Computed values

DFT (r2SCAN) predicts that GaNiMg₂O₆ [R3] (with the lattice vectors of Mg₂PtGaO₆) has an avg. NN distance r_NN of 1.942 Å and a mean Ni-site bond distance (CN = 6) of 1.921 Å.